When wurtzite CuCl in P63mc (+2% uniaxial strain along [1-100], other dimensions held) is calculated with mBJ, the theoretical E$_{gap}$ is 1.7 eV. Measurements on unstrained CuCl (F-43m) find a band gap of 3.39 eV (low temperature, exciton energy plus binding energy, exciton spectroscopy).